Calculations on Li2HgSiSe4 (I-4) with r2SCAN (remark: doubtful) yield an orientationally averaged effective hole mass (harmonic average) of 1.176 m_0.
With rVV10, we obtain for C2ZnN2S2 (P21/c) (remark: doubtful) an orientationally averaged effective hole mass (harmonic average) of 2.269 m_0.
Calculations on Cu3Y3SeS5 (P31m) with SOGGA yield an orientationally averaged effective hole mass (harmonic average) of 0.270 m_0.
With BEEF-vdW, we obtain for In3Al3P5As (P3m1) an orientationally averaged effective hole mass (harmonic average) of 0.281 m_0.
With PBEsol, we obtain for La2CF2 (P-3m1) an orientationally averaged effective hole mass (harmonic average) of 3.220 m_0.
With r2SCAN, we obtain for Pb2HfZrO6 (Imm2) an orientationally averaged effective hole mass (harmonic average) of 1.318 m_0.
Calculations on Mg2HgZnS4 (P3m1) with r2SCAN yield an orientationally averaged effective hole mass (harmonic average) of 0.507 m_0.
Calculations on Ag2InBS4 (I-4) with r2SCAN+D3(BJ) yield an orientationally averaged effective hole mass (harmonic average) of 0.767 m_0.
With rMS-RPBEl, we obtain for B3Al2P2Sb3 (R3m) an orientationally averaged effective hole mass (harmonic average) of 0.292 m_0.
With LDA, we obtain for CsMgCuSe2 (Cmme) (remark: doubtful) an orientationally averaged effective hole mass (harmonic average) of 1.010 m_0.
With MS1, we obtain for K3MgCuBiO6 (C2) (remark: doubtful) an orientationally averaged effective hole mass (harmonic average) of 6.247 m_0.
Calculations on CaMg2WO6 (R3) with r2SCAN+D3(BJ) (remark: doubtful) yield an orientationally averaged effective hole mass (harmonic average) of 2.927 m_0.
Calculations on HfTi2SiO8 (Imm2) with PBEsol yield an orientationally averaged effective hole mass (harmonic average) of 1.864 m_0.
Calculations on CdZn2Te3 (C2221) with PBEsol yield an orientationally averaged effective hole mass (harmonic average) of 0.170 m_0, a G_Hill of 20.03 GPa, a Hill-averaged Young's modulus of 52.61 GPa, an isotropic Poisson ratio (VRH) of 0.313 and a polycrystalline longitudinal sound velocity of 3.563 km s⁻¹.
With r2SCAN, we obtain for GaAl5P3Sb3 (Pmm2) an orientationally averaged effective hole mass (harmonic average) of 0.267 m_0, a G_Hill of 41.49 GPa, a Hill-averaged Young's modulus of 103.8 GPa, an isotropic Poisson ratio (VRH) of 0.251 and an empirically estimated Vickers hardness of 6.264 GPa.
Calculations on Sr2HfSe4 (Pbam) with PBEsol yield an orientationally averaged effective hole mass (harmonic average) of 0.423 m_0, a G_Hill of 25.62 GPa, a Hill-averaged Young's modulus of 65.21 GPa, an isotropic Poisson ratio (VRH) of 0.273 and a polycrystalline longitudinal sound velocity of 3.753 km s⁻¹.